Task: estimate the rev-vdW-DF2 result for Hf(NH)Br4 adsorbed on the Hf/N-terminated HfN(100) surface.
Answer: N–H bond length in the adsorbate 1.02 Å